Computed values

SrIrPtGa2 [P4/nmm] by DFT-r2SCAN -> width of hyperbolic range 0.00 eV, mean interband ε2 from 800 to 2500 nm 41
tetragonal Ca2GeRh4Sb3 [No. 115] by DFT-r2SCAN -> width of hyperbolic range 0.00 eV, mean interband ε2 from 800 to 2500 nm 39
TiTa5W2 [I4/mmm] by DFT-r2SCAN -> width of hyperbolic range 0.00 eV, mean interband ε2 from 800 to 2500 nm 29
orthorhombic Pd2PtZn4 [No. 65] by DFT-r2SCAN -> width of hyperbolic range 0.00 eV, mean interband ε2 from 800 to 2500 nm 43
ScZr12Zn3 [P4/mmm] by DFT-r2SCAN -> width of hyperbolic range 0.00 eV, mean interband ε2 from 800 to 2500 nm 59
orthorhombic CuGe6La2 [No. 38] by DFT-r2SCAN -> width of hyperbolic range 0.00 eV, mean interband ε2 from 800 to 2500 nm 46
Mn2CuAl3 [P4/mmm] by DFT-r2SCAN -> width of hyperbolic range 0.00 eV, mean interband ε2 from 800 to 2500 nm 44
monoclinic AuCa2Pd2 [No. 15] by DFT-r2SCAN -> width of hyperbolic range 0.00 eV, mean interband ε2 from 800 to 2500 nm 28
Ni5PdSbTe2 [I4mm] by DFT-r2SCAN -> width of hyperbolic range 0.00 eV, mean interband ε2 from 800 to 2500 nm 36
orthorhombic CuHf2Ni2 [No. 71] by DFT-r2SCAN -> width of hyperbolic range 0.00 eV, mean interband ε2 from 800 to 2500 nm 37
trigonal Au2MgSrZn2 [No. 164] by DFT-r2SCAN -> width of hyperbolic range 0.16 eV, mean interband ε2 from 800 to 2500 nm 20
BaRhIn5 [P4/mmm] by DFT-r2SCAN -> width of hyperbolic range 0.00 eV, mean interband ε2 from 800 to 2500 nm 38